{"compound": "(0001)-oriented β-Si3N4 with a mixed surface termination of F (6.0 per nm²) and NH (6.0 per nm²)", "system": "ligand transfer F* + Si(CH3)3(NMe2) → NMe2* + SiF(CH3)3, which hands NMe2 to a top Si atom (originally bonded to 3 N and 1 F), 1.50 nm² surface cell", "method": "r²SCAN+rVV10", "N-Si distance of the newly formed bond in the product [Å]": 1.71}